crystal; symmetry; theory; net magnetization [μ_B/atom]
AsCsS2; C2/m; hybrid DFT (HSE06); 0.00
Hg2S6Ta3; Amm2; r2SCAN+rVV10; 0.00